{"formula": "bare Ru(0001)", "case": "reaction HfCl4 → HfCl3* + Cl* at a full inhibitor layer of p-toluidine (bound by toluidine → C7H8N* + ½ H2; 1.9 per nm²), less one molecule per cell,, 1.57 nm² cell, gas at 10 Pa", "xc": "transition-state theory on r2SCAN+rVV10", "remark": "not checked against measurements; with estimated vibrations", "log10 A (s⁻¹), reaction from the adsorbed state, 250 °C": 13.1, "log k (base 10, k in s⁻¹) for the surface reaction from the adsorbed state at 250 °C": 12.4}
{"formula": "model Ru native oxide: disordered RuO₂ overlayer on Ru(0001), 3.8 OH per nm²", "case": "reaction Ru(tmm)(CO)3 → Ru(tmm)(CO)2* + CO (Ru(tmm)(CO)3 = tricarbonyl(trimethylenemethane)ruthenium) at a full inhibitor layer of 3-hexyne (bound by hexyne → C6H10*; 0.6 per nm²), A = 1.57 nm², P = 10 Pa", "xc": "transition-state theory on r2SCAN+rVV10", "remark": "not checked against measurements; a spectator ligand has slipped on or left its metal; from a constrained structure, not a true saddle; one patch of a glass that a learned potential made; the true top may be higher; with estimated vibrations", "log10 A (s⁻¹), reaction from the adsorbed state, 250 °C": 12.8, "log k (base 10, k in s⁻¹) for the surface reaction from the adsorbed state at 250 °C": 2.9, "log10 of the reactive uptake coefficient at 250 °C": -6.1}
{"formula": "wurtzite CoO(0001) with 5.7 bridging OH per nm² (a model of native cobalt oxide)", "case": "reaction Mo(PhEt)2 → C16H19Mo* + H* (by C-H scission; Mo(PhEt)2 = bis(ethylbenzene)molybdenum), A = 1.40 nm², P = 10 Pa", "xc": "transition-state theory on r2SCAN+rVV10", "remark": "this method missed its lab check on sticking probabilities; a lower path may exist; a spin crossing wasn't calculated; a structure isn't fully relaxed; with estimated vibrations", "log10 A (s⁻¹), reaction from the adsorbed state, 250 °C": 13.7, "log k (base 10, k in s⁻¹) for the surface reaction from the adsorbed state at 250 °C": -3.6}
{"formula": "bare tungsten(110)", "case": "reaction HfI4 → HfI3* + I* at a full inhibitor layer of bis(dimethylamino)dimethylsilane (bound by SiMe2(NMe2)2 → SiC4H12N* + C2H6N*; 1.3 per nm²), A = 1.48 nm², P = 10 Pa", "xc": "transition-state theory on r2SCAN+rVV10", "remark": "not checked against measurements; from a constrained structure, not a true saddle; the inhibitors move aside, over an unknown barrier; the rate leaves out the wait in a deeper state, so may be far too fast; the top may be a constrained point on the way into the layer; with estimated vibrations", "log10 A (s⁻¹), reaction from the adsorbed state, 250 °C": 12.5, "log k (base 10, k in s⁻¹) for the surface reaction from the adsorbed state at 250 °C": 3.1}
{"formula": "a-SiO₂ slab with 4.1 surface OH per nm²", "case": "reaction O-[C5H10F3Si]* + HfCl4 → O-HfCl3* + [C5H10F3Si]Cl at a full inhibitor layer of (dimethylamino)dimethyl(3,3,3-trifluoropropyl)silane (bound by SiMe2(C2H4CF3)(NMe2) + H* → SiC5H10F3* + C2H7N; 2.1 per nm²), A = 1.45 nm², P = 10 Pa", "xc": "transition-state theory on r2SCAN+rVV10", "remark": "not checked against measurements; one patch of a glass that a learned potential made; the slab has a lower form; with estimated vibrations", "log10 A (s⁻¹), reaction from the adsorbed state, 250 °C": 13.1, "log k (base 10, k in s⁻¹) for the surface reaction from the adsorbed state at 250 °C": -6.2}
{"formula": "bare copper(111)", "case": "reaction Ru(PhEt)(Et-chd) → Ru(PhEt)* + Et-chd* (Ru(PhEt)(Et-chd) = (1-ethyl-1,4-cyclohexadiene)(ethylbenzene)ruthenium) at a full inhibitor layer of pyridine (bound by pyridine → C5H4N* + ½ H2; 4.7 per nm²), A = 1.48 nm², P = 10 Pa", "xc": "transition-state theory on r2SCAN+rVV10", "remark": "not checked against measurements; a surface atom is drawn up, over an unknown barrier; from a constrained structure, not a true saddle; its electronic state is in doubt; with estimated vibrations", "log10 A (s⁻¹), reaction from the adsorbed state, 250 °C": 15.9, "log k (base 10, k in s⁻¹) for the surface reaction from the adsorbed state at 250 °C": -23.6}
{"formula": "a-Al₂O₃ slab with 7.2 surface OH per nm²", "case": "reaction [C2H5O]* + Mo(NtBu)2(NMe2)2 → NMe2* + [C2H5O]Mo(NtBu)2(NMe2) (Mo(NtBu)2(NMe2)2 = bis(tert-butylimido)bis(dimethylamido)molybdenum) at a full inhibitor layer of ethanol (bound by EtOH + OH* → C2H5O* + H2O; 5.4 per nm²), less one molecule per cell,, A = 1.11 nm², P = 10 Pa", "xc": "transition-state theory on r2SCAN+rVV10", "remark": "not checked against measurements; crowded by its periodic images; from a constrained structure, not a true saddle; one patch of a glass that a learned potential made; the constraint may raise the top; the slab has a lower form; with estimated vibrations", "log10 A (s⁻¹), reaction from the adsorbed state, 250 °C": 10.2, "log k (base 10, k in s⁻¹) for the surface reaction from the adsorbed state at 250 °C": -7.2}
{"formula": "bare molybdenum(110)", "case": "reaction MoO2Cl2 → MoO2Cl* + Cl* at a full inhibitor layer of 1-octanethiol (bound by OctSH → C8H17S* + ½ H2; 5.9 per nm²), A = 1.54 nm², P = 10 Pa", "xc": "transition-state theory on r2SCAN+rVV10", "remark": "not checked against measurements; from a constrained structure, not a true saddle; the inhibitors move aside, over an unknown barrier; the rate leaves out the wait in a deeper state, so may be far too fast; the top may be a constrained point on the way into the layer; with estimated vibrations", "log10 A (s⁻¹), reaction from the adsorbed state, 400 °C": 12.2}
{"formula": "bare cobalt(0001)", "case": "reaction Hf(NMe2)4 → C8H23HfN4* + H* (by C-H scission; Hf(NMe2)4 = tetrakis(dimethylamido)hafnium) at a full inhibitor layer of butylphosphonic acid (bound by BuPO3H2 → PC4H10O3* + ½ H2; 5.4 per nm²), A = 1.47 nm², P = 10 Pa", "xc": "transition-state theory on r2SCAN+rVV10", "remark": "not checked against measurements; a surface atom is drawn up, over an unknown barrier; from a constrained structure, not a true saddle; with estimated vibrations", "log10 A (s⁻¹), reaction from the adsorbed state, 250 °C": 9.9, "log k (base 10, k in s⁻¹) for the surface reaction from the adsorbed state at 250 °C": -48.9}
{"formula": "a-HfO₂ slab with 6.7 surface OH per nm²", "case": "reaction Hf(NMe2)4 → HfC8H24N4(H)* (in which the surface's O-H bond parts, with what it took from the surface in brackets; Hf(NMe2)4 = tetrakis(dimethylamido)hafnium) at a full inhibitor layer of phenylphosphonic acid (bound by PhPO3H2 + OH* → PC6H5O3* + H* + H2O; 3.3 per nm²), A = 1.19 nm², P = 10 Pa", "xc": "transition-state theory on r2SCAN+rVV10", "remark": "not checked against measurements; one patch of a glass that a learned potential made; with estimated vibrations", "log10 A (s⁻¹), reaction from the adsorbed state, 250 °C": 9.9, "log k (base 10, k in s⁻¹) for the surface reaction from the adsorbed state at 250 °C": -1.7}
{"formula": "TiN(111), with a full layer of O in the places of the next N, and H on one O in three, carrying the product of O-H* + CoCp(CO)2 → O-Co(CO)2* + CpH", "case": "reaction Co(CO)2* + H2 → CoH(CO)2* + H* (with that H on an atom that held the fragment), 0.93 nm² cell, gas at 10 Pa", "xc": "transition-state theory on r2SCAN+rVV10", "remark": "not checked against measurements; includes a rearrangement of the surface; the precursor's own reaction is doubtful; with estimated vibrations", "log10 A (s⁻¹), reaction from the adsorbed state, 250 °C": 12.7, "log k (base 10, k in s⁻¹) for the surface reaction from the adsorbed state at 250 °C": 7.8}
{"formula": "bare cubic-phase TaN(100) with a distortion", "case": "reaction [C6H6N]* + Ta(NMe2)5 → NMe2* + [C6H6N]Ta(NMe2)4* (Ta(NMe2)5 = pentakis(dimethylamido)tantalum) at a full inhibitor layer of aniline (bound by aniline → C6H6N* + ½ H2; 3.9 per nm²), A = 1.54 nm², P = 10 Pa", "xc": "transition-state theory on r2SCAN+rVV10", "remark": "not checked against measurements; from a constrained structure, not a true saddle; its electronic state is in doubt; the ideal slab's distortion is peculiar to this cell; with estimated vibrations", "log10 A (s⁻¹), reaction from the adsorbed state, 250 °C": 10.2, "log k (base 10, k in s⁻¹) for the surface reaction from the adsorbed state at 250 °C": -63.3}